Computed values

r2SCAN+D3(BJ) gives a 2D form of ordered Hf₀.₅Zr₀.₂₅Ti₀.₂₅Se₂ in P2/m (number of layers: 2) an electron affinity of 5.37 eV.
r2SCAN+rVV10 gives a 2D form of ordered MoSe₁.₆Te₀.₄ an electron affinity of 3.79 eV.
HSE06 gives the SrIn₂I₄ (100) surface in C2/m (thickness t = 12.2 Å) an electron affinity of 2.98 eV.
LDA gives a sheet of Hf2ZrSnS8 in C2/m (1 layer) an electron affinity of 5.78 eV.